Calculated properties

r²SCAN gives TlSbO4 (C2/c) a volume of 13 Å³/atom. r²SCAN predicts that WCo5 (P63/mmc) has a volume of 11 Å³/atom. r²SCAN gives AuReN2 (P-6m2) a volume of 12 Å³/atom. HSE06 gives Cs3Ba(PO4)Te (Pmc21) a volume of 27 Å³/atom.